Calculated properties

1. amorphous Ga-Zn oxide (Ga:Zn = 1:2), O atom (bonded to 1 Ga and 3 Zn; 2.40 Å from the defect) at an O vacancy (charge +2; the missing O was bonded to 2 Ga and 2 Zn; nearest metals Zn at 1.6 Å, Zn at 2.1 Å, Ga at 2.4 Å, Ga at 2.9 Å and Zn at 3.1 Å): r²SCAN (remark: not checked against measurements; a learned potential made the glass; includes a lasting rearrangement of the glass; without the cell's charged background, about 0.2 eV higher per unit of positive charge; with the core hole its sign may differ) initial-state O 1s binding-energy shift (relative to its element's mean in the defect-free film) 0.93 eV, initial-state O 1s binding-energy shift (relative to the same atom without the defect) 0.55 eV
2. low-density amorphous structure of InGaZnO4 at 4.75 grams per cubic centimetre, O atom (bonded to 1 In, 1 Ga and 1 Zn; 2.97 Å from the defect) at an O vacancy (charge 0; the missing O was bonded to 1 In and 2 Ga; nearest metals In at 1.6 Å, Ga at 1.6 Å, Ga at 2.5 Å, Ga at 3.3 Å and Ga at 3.6 Å): r²SCAN (remark: not checked against measurements; a learned potential made the glass; includes a lasting rearrangement of the glass; with the core hole its sign may differ) initial-state O 1s binding-energy shift (relative to its element's mean in the defect-free film) -0.66 eV, initial-state O 1s binding-energy shift (relative to the same atom without the defect) -0.36 eV
3. amorphous In-Zn oxide (In:Zn = 1:3), O atom (bonded to 1 In and 3 Zn; to 2 In and 2 Zn without the defect; 3.17 Å from the defect) at an O vacancy holding one H (charge -1; as H on metal; the missing O was bonded to 1 In and 3 Zn; nearest metals Zn at 2.0 Å, Zn at 2.1 Å, Zn at 2.4 Å, In at 2.5 Å and Zn at 3.1 Å): r²SCAN (remark: not checked against measurements; a learned potential made the glass; it may ionize in a larger cell; metals trap two of the electrons, and in HSE06 such forms are almost never as stable as charge +1; includes a lasting rearrangement of the glass; without the cell's charged background, about 0.2 eV higher per unit of positive charge; with the core hole its sign may differ) initial-state O 1s binding-energy shift (relative to its element's mean in the defect-free film) -0.45 eV, initial-state O 1s binding-energy shift (relative to the same atom without the defect) -0.32 eV
4. a-GaZnO (Ga:Zn = 1:1), O atom (bonded to 1 Ga and 3 Zn; 2.75 Å from the defect) at an O vacancy holding one H (charge -1; as H on metal; the missing O was bonded to 1 Ga and 3 Zn; nearest metals Ga at 1.5 Å, Zn at 1.7 Å, Zn at 1.8 Å, Zn at 2.0 Å and Ga at 3.3 Å): r²SCAN (remark: not checked against measurements; a learned potential made the glass; metals trap two of the electrons, and in HSE06 such forms are almost never as stable as charge +1; without the cell's charged background, about 0.2 eV higher per unit of positive charge; with the core hole its sign may differ) initial-state O 1s binding-energy shift (relative to its element's mean in the defect-free film) 0.42 eV, initial-state O 1s binding-energy shift (relative to the same atom without the defect) -0.04 eV
5. a-In–Ga–Zn–O with cation ratio In:Ga:Zn = 5:1:3, O atom (bonded to 1 In, 1 Ga and 1 Zn; 3.73 Å from the defect) at interstitial H (charge -1; as a hydroxyl; nearest metals Zn at 2.4 Å, Zn at 2.5 Å, In at 2.5 Å, In at 2.9 Å and In at 3.3 Å): r²SCAN (remark: not checked against measurements; a learned potential made the glass; it may ionize in a larger cell; metals trap two of the electrons, and in HSE06 such forms are almost never as stable as charge +1; includes a lasting rearrangement of the glass; without the cell's charged background, about 0.2 eV higher per unit of positive charge; with the core hole its sign may differ) initial-state O 1s binding-energy shift (relative to its element's mean in the defect-free film) 0.49 eV, initial-state O 1s binding-energy shift (relative to the same atom without the defect) -0.19 eV
6. amorphous In-Ga-Zn oxide (In:Ga:Zn = 3:2:1), O atom (bonded to 2 In and 2 Zn; 3.60 Å from the defect) at an O vacancy (charge +2; the missing O was bonded to 2 In, 1 Ga and 1 Zn; nearest metals Zn at 2.5 Å, In at 2.8 Å, Ga at 2.8 Å, In at 3.3 Å and In at 3.5 Å): r²SCAN (remark: not checked against measurements; a learned potential made the glass; includes a lasting rearrangement of the glass; without the cell's charged background, about 0.2 eV higher per unit of positive charge; with the core hole its sign may differ) initial-state O 1s binding-energy shift (relative to its element's mean in the defect-free film) 0.24 eV, initial-state O 1s binding-energy shift (relative to the same atom without the defect) -0.12 eV
7. a-In–Ga–Zn–O with cation ratio In:Ga:Zn = 2:2:1, O atom (bonded to 2 In and 1 Ga; 3.99 Å from the defect) at interstitial H (charge +1; as a hydroxyl; nearest metals Zn at 2.3 Å, In at 2.5 Å, Zn at 2.6 Å, In at 2.6 Å and In at 2.8 Å): r²SCAN (remark: not checked against measurements; a learned potential made the glass; without the cell's charged background, about 0.2 eV higher per unit of positive charge; with the core hole its sign may differ) initial-state O 1s binding-energy shift (relative to its element's mean in the defect-free film) 0.27 eV, initial-state O 1s binding-energy shift (relative to the same atom without the defect) 0.04 eV
8. a-In–Ga–Zn–O with cation ratio In:Ga:Zn = 1:2:1, O atom (bonded to 2 Ga and 1 Zn; 2.87 Å from the defect) at interstitial H (charge -1; as a hydroxyl; nearest metals Zn at 2.5 Å, Zn at 2.5 Å, Zn at 2.5 Å, Ga at 3.2 Å and Ga at 3.2 Å): r²SCAN (remark: not checked against measurements; a learned potential made the glass; metals trap two of the electrons, and in HSE06 such forms are almost never as stable as charge +1; includes a lasting rearrangement of the glass; without the cell's charged background, about 0.2 eV higher per unit of positive charge; with the core hole its sign may differ) initial-state O 1s binding-energy shift (relative to its element's mean in the defect-free film) -0.14 eV, initial-state O 1s binding-energy shift (relative to the same atom without the defect) -0.14 eV
9. a-GaZnO (Ga:Zn = 1:5), O atom (bonded to 1 Ga and 2 Zn; 3.87 Å from the defect) at interstitial H (charge -1; as a hydroxyl; nearest metals Zn at 2.2 Å, Ga at 2.3 Å, Zn at 2.5 Å, Zn at 2.6 Å and Zn at 2.7 Å): r²SCAN (remark: not checked against measurements; a learned potential made the glass; metals trap two of the electrons, and in HSE06 such forms are almost never as stable as charge +1; includes a lasting rearrangement of the glass; without the cell's charged background, about 0.2 eV higher per unit of positive charge; with the core hole its sign may differ) initial-state O 1s binding-energy shift (relative to its element's mean in the defect-free film) -0.82 eV, initial-state O 1s binding-energy shift (relative to the same atom without the defect) 0.04 eV
10. a-InGaO (In:Ga = 1:5), O atom (bonded to 3 Ga; 3.38 Å from the defect) at an O vacancy holding one H (charge -1; as H on metal; the missing O was bonded to 3 Ga; nearest metals Ga at 1.9 Å, Ga at 2.0 Å, Ga at 2.6 Å, Ga at 3.2 Å and Ga at 3.4 Å): r²SCAN (remark: not checked against measurements; a learned potential made the glass; metals trap two of the electrons, and in HSE06 such forms are almost never as stable as charge +1; without the cell's charged background, about 0.2 eV higher per unit of positive charge; with the core hole its sign may differ) initial-state O 1s binding-energy shift (relative to its element's mean in the defect-free film) -0.13 eV, initial-state O 1s binding-energy shift (relative to the same atom without the defect) -0.22 eV
11. a-In–Ga–Zn–O with cation ratio In:Ga:Zn = 3:1:1, O atom (bonded to 4 In; 3.77 Å from the defect) at interstitial H (charge +1; as a hydroxyl; nearest metals Ga at 2.5 Å, Zn at 2.6 Å, In at 2.7 Å, In at 2.9 Å and In at 3.1 Å): r²SCAN (remark: not checked against measurements; a learned potential made the glass; without the cell's charged background, about 0.2 eV higher per unit of positive charge; with the core hole its sign may differ) initial-state O 1s binding-energy shift (relative to its element's mean in the defect-free film) 0.07 eV, initial-state O 1s binding-energy shift (relative to the same atom without the defect) 0.04 eV
12. a-In–Ga–Zn–O with cation ratio In:Ga:Zn = 4:1:1, O atom (bonded to 1 In and 2 Ga; 2.47 Å from the defect) at an O vacancy holding one H (charge -1; as H on metal; the missing O was bonded to 1 In and 2 Ga; nearest metals Zn at 1.7 Å, In at 1.8 Å, In at 2.3 Å, In at 2.4 Å and Ga at 3.5 Å): r²SCAN (remark: not checked against measurements; a learned potential made the glass; metals trap two of the electrons, and in HSE06 such forms are almost never as stable as charge +1; without the cell's charged background, about 0.2 eV higher per unit of positive charge; with the core hole its sign may differ) initial-state O 1s binding-energy shift (relative to its element's mean in the defect-free film) 0.17 eV, initial-state O 1s binding-energy shift (relative to the same atom without the defect) 0.03 eV
13. a-In–Ga–Zn–O with cation ratio In:Ga:Zn = 1:3:6, O atom (bonded to 2 Ga and 2 Zn; 3.07 Å from the defect) at an O vacancy holding one H (charge -1; as H on metal; the missing O was bonded to 1 In, 2 Ga and 1 Zn; nearest metals Ga at 1.7 Å, Ga at 1.7 Å, Zn at 1.9 Å, In at 2.6 Å and Ga at 3.2 Å): r²SCAN (remark: not checked against measurements; a learned potential made the glass; metals trap two of the electrons, and in HSE06 such forms are almost never as stable as charge +1; without the cell's charged background, about 0.2 eV higher per unit of positive charge; with the core hole its sign may differ) initial-state O 1s binding-energy shift (relative to its element's mean in the defect-free film) 0.20 eV, initial-state O 1s binding-energy shift (relative to the same atom without the defect) -0.11 eV
14. a-In–Ga–Zn–O with cation ratio In:Ga:Zn = 10:1:1, O atom (bonded to 4 In; 3.00 Å from the defect) at an O vacancy holding one H (charge +1; as H on metal; the missing O was bonded to 4 In; nearest metals In at 2.1 Å, In at 2.2 Å, In at 2.3 Å, In at 2.6 Å and In at 3.5 Å): r²SCAN (remark: not checked against measurements; a learned potential made the glass; without the cell's charged background, about 0.2 eV higher per unit of positive charge; with the core hole its sign may differ) initial-state O 1s binding-energy shift (relative to its element's mean in the defect-free film) 0.14 eV, initial-state O 1s binding-energy shift (relative to the same atom without the defect) 0.01 eV
15. a-In–Ga–Zn–O with cation ratio In:Ga:Zn = 4:2:3, O atom (bonded to 2 In and 1 Zn; 3.75 Å from the defect) at an O vacancy holding one H (charge -1; as H on metal; the missing O was bonded to 1 In, 1 Ga and 2 Zn; nearest metals In at 1.4 Å, In at 2.1 Å, In at 2.1 Å, Zn at 3.0 Å and Ga at 3.4 Å): r²SCAN (remark: not checked against measurements; a learned potential made the glass; metals trap two of the electrons, and in HSE06 such forms are almost never as stable as charge +1; without the cell's charged background, about 0.2 eV higher per unit of positive charge; with the core hole its sign may differ) initial-state O 1s binding-energy shift (relative to its element's mean in the defect-free film) -1.08 eV, initial-state O 1s binding-energy shift (relative to the same atom without the defect) -0.12 eV
16. amorphous In-Ga-Zn oxide (In:Ga:Zn = 1:3:2), O atom (bonded to 3 In and 1 Zn; 3.88 Å from the defect) at interstitial H (charge -1; as H on metal; nearest metals In at 1.8 Å, Zn at 2.2 Å, Zn at 2.9 Å, Zn at 2.9 Å and Ga at 3.1 Å): r²SCAN (remark: not checked against measurements; a learned potential made the glass; usually not the lowest form at this charge; includes a lasting rearrangement of the glass; without the cell's charged background, about 0.2 eV higher per unit of positive charge; with the core hole its sign may differ) initial-state O 1s binding-energy shift (relative to its element's mean in the defect-free film) 0.02 eV, initial-state O 1s binding-energy shift (relative to the same atom without the defect) 0.12 eV
17. a-In–Ga–Zn–O with cation ratio In:Ga:Zn = 2:1:1, O atom (bonded to 3 In and 1 Ga; 2.75 Å from the defect) at an O vacancy (charge 0; the missing O was bonded to 3 In and 1 Zn; nearest metals Zn at 1.8 Å, In at 1.9 Å, In at 2.1 Å, In at 2.2 Å and In at 3.6 Å): r²SCAN (remark: not checked against measurements; a learned potential made the glass; includes a lasting rearrangement of the glass; with the core hole its sign may differ) initial-state O 1s binding-energy shift (relative to its element's mean in the defect-free film) 0.20 eV, initial-state O 1s binding-energy shift (relative to the same atom without the defect) -0.14 eV
18. amorphous In-Ga oxide (In:Ga = 2:1), O atom (bonded to 3 In; to 3 In and 1 Ga without the defect; 2.90 Å from the defect) at interstitial H (charge +1; as a hydroxyl; nearest metals In at 2.6 Å, In at 2.6 Å, In at 2.9 Å, In at 3.2 Å and Ga at 3.4 Å): r²SCAN (remark: not checked against measurements; a learned potential made the glass; without the cell's charged background, about 0.2 eV higher per unit of positive charge; with the core hole its sign may differ) initial-state O 1s binding-energy shift (relative to its element's mean in the defect-free film) 0.10 eV, initial-state O 1s binding-energy shift (relative to the same atom without the defect) 0.00 eV
19. a-InZnO (In:Zn = 1:1), O atom (bonded to 3 In and 1 Zn; 3.49 Å from the defect) (the lower in shift of 2 such) at an O vacancy (charge 0; the missing O was bonded to 1 In and 3 Zn; nearest metals Zn at 1.5 Å, Zn at 1.7 Å, Zn at 1.7 Å, Zn at 2.7 Å and In at 3.0 Å): r²SCAN (remark: not checked against measurements; a learned potential made the glass; it may ionize in a larger cell; includes a lasting rearrangement of the glass; with the core hole its sign may differ) initial-state O 1s binding-energy shift (relative to its element's mean in the defect-free film) -0.28 eV, initial-state O 1s binding-energy shift (relative to the same atom without the defect) -0.15 eV
20. a-In–Ga–Zn–O with cation ratio In:Ga:Zn = 1:1:2, O atom (bonded to 1 In and 3 Zn; 3.97 Å from the defect) at interstitial H (charge -1; as H on metal; nearest metals In at 1.8 Å, In at 1.9 Å, Zn at 2.2 Å, Zn at 2.9 Å and Zn at 3.2 Å): r²SCAN (remark: not checked against measurements; a learned potential made the glass; usually not the lowest form at this charge; includes a lasting rearrangement of the glass; without the cell's charged background, about 0.2 eV higher per unit of positive charge; with the core hole its sign may differ) initial-state O 1s binding-energy shift (relative to its element's mean in the defect-free film) -0.11 eV, initial-state O 1s binding-energy shift (relative to the same atom without the defect) 0.04 eV
21. a-In–Ga–Zn–O with cation ratio In:Ga:Zn = 1:1:4, O atom (bonded to 1 Ga and 2 Zn; 3.31 Å from the defect) at interstitial H (charge -1; as H on metal; nearest metals Zn at 1.6 Å, Zn at 2.0 Å, Zn at 2.5 Å, Zn at 2.7 Å and Zn at 3.1 Å): r²SCAN (remark: not checked against measurements; a learned potential made the glass; usually not the lowest form at this charge; without the cell's charged background, about 0.2 eV higher per unit of positive charge; with the core hole its sign may differ) initial-state O 1s binding-energy shift (relative to its element's mean in the defect-free film) -0.60 eV, initial-state O 1s binding-energy shift (relative to the same atom without the defect) -0.01 eV
22. a-InZnO (In:Zn = 1:2), O atom (bonded to 1 In and 3 Zn; 3.61 Å from the defect) at an O vacancy (charge 0; the missing O was bonded to 2 In and 2 Zn; nearest metals In at 2.0 Å, Zn at 2.0 Å, Zn at 2.1 Å, In at 2.4 Å and Zn at 3.4 Å): r²SCAN (remark: not checked against measurements; a learned potential made the glass; it may ionize in a larger cell; with the core hole its sign may differ) initial-state O 1s binding-energy shift (relative to its element's mean in the defect-free film) 0.56 eV, initial-state O 1s binding-energy shift (relative to the same atom without the defect) 0.20 eV
23. a-InGaO (In:Ga = 3:1), O atom (bonded to 3 In and 1 Ga; 2.77 Å from the defect) at an O vacancy holding one H (charge -1; as H on metal; the missing O was bonded to 1 In and 2 Ga; nearest metals Ga at 1.7 Å, Ga at 1.9 Å, In at 2.0 Å, In at 3.2 Å and Ga at 3.2 Å): r²SCAN (remark: not checked against measurements; a learned potential made the glass; it may ionize in a larger cell; metals trap two of the electrons, and in HSE06 such forms are almost never as stable as charge +1; without the cell's charged background, about 0.2 eV higher per unit of positive charge; with the core hole its sign may differ) initial-state O 1s binding-energy shift (relative to its element's mean in the defect-free film) -0.33 eV, initial-state O 1s binding-energy shift (relative to the same atom without the defect) -0.07 eV
24. amorphous HfO2 on amorphous In3GaZn2O8, model's only O atom bonded to two In, one Ga and one Hf in the amorphous In3GaZn2O8 in a stack: PBEsol on HSE06 geometries (remark: atoms' shifts narrowly missed their lab check; one small model of the interface) initial-state O 1s binding-energy shift (relative to the mean line inside the amorphous In3GaZn2O8) 0.32 eV
25. In2O3 (amorphous), O atom (bonded to 4 In; 3.52 Å from the defect) at interstitial H (charge -1; as a hydroxyl; nearest metals In at 2.6 Å, In at 2.7 Å, In at 2.8 Å, In at 2.9 Å and In at 2.9 Å): r²SCAN (remark: not checked against measurements; a learned potential made the glass; it may ionize in a larger cell; metals trap two of the electrons, and in HSE06 such forms are almost never as stable as charge +1; includes a lasting rearrangement of the glass; without the cell's charged background, about 0.2 eV higher per unit of positive charge; with the core hole its sign may differ) initial-state O 1s binding-energy shift (relative to its element's mean in the defect-free film) -0.05 eV, initial-state O 1s binding-energy shift (relative to the same atom without the defect) -0.58 eV
26. amorphous In-Ga oxide (In:Ga = 1:2), O atom (bonded to 2 In and 2 Ga; 3.77 Å from the defect) at an O vacancy holding one H (charge +1; as H on metal; the missing O was bonded to 4 In; nearest metals In at 2.1 Å, In at 2.2 Å, In at 2.3 Å, Ga at 3.3 Å and In at 3.6 Å): r²SCAN (remark: not checked against measurements; a learned potential made the glass; without the cell's charged background, about 0.2 eV higher per unit of positive charge; with the core hole its sign may differ) initial-state O 1s binding-energy shift (relative to its element's mean in the defect-free film) 0.70 eV, initial-state O 1s binding-energy shift (relative to the same atom without the defect) 0.05 eV
27. a-In–Ga–Zn–O with cation ratio In:Ga:Zn = 3:1:2, O atom (bonded to 2 In and 2 Zn; 3.99 Å from the defect) at interstitial H (charge +1; as a hydroxyl; nearest metals In at 2.6 Å, In at 2.7 Å, In at 2.7 Å, Zn at 2.9 Å and Ga at 3.0 Å): r²SCAN (remark: not checked against measurements; a learned potential made the glass; the structure isn't a minimum in HSE06; without the cell's charged background, about 0.2 eV higher per unit of positive charge; with the core hole its sign may differ) initial-state O 1s binding-energy shift (relative to its element's mean in the defect-free film) -0.10 eV, initial-state O 1s binding-energy shift (relative to the same atom without the defect) -0.02 eV
28. a-In–Ga–Zn–O with cation ratio In:Ga:Zn = 5:1:6, O atom (bonded to 3 In and 1 Zn; 3.63 Å from the defect) at interstitial H (charge +1; as a hydroxyl; nearest metals Zn at 2.5 Å, In at 2.5 Å, Ga at 2.6 Å, Zn at 2.7 Å and Zn at 3.0 Å): r²SCAN (remark: not checked against measurements; a learned potential made the glass; includes a lasting rearrangement of the glass; without the cell's charged background, about 0.2 eV higher per unit of positive charge; with the core hole its sign may differ) initial-state O 1s binding-energy shift (relative to its element's mean in the defect-free film) -0.08 eV, initial-state O 1s binding-energy shift (relative to the same atom without the defect) -0.08 eV
29. a-InGaO (In:Ga = 1:1), O atom (bonded to 1 In and 3 Ga; 3.56 Å from the defect) at interstitial H (charge +1; as a hydroxyl; nearest metals Ga at 2.4 Å, In at 2.7 Å, Ga at 3.0 Å, Ga at 3.0 Å and In at 3.1 Å): r²SCAN (remark: not checked against measurements; a learned potential made the glass; without the cell's charged background, about 0.2 eV higher per unit of positive charge; with the core hole its sign may differ) initial-state O 1s binding-energy shift (relative to its element's mean in the defect-free film) 0.15 eV, initial-state O 1s binding-energy shift (relative to the same atom without the defect) -0.13 eV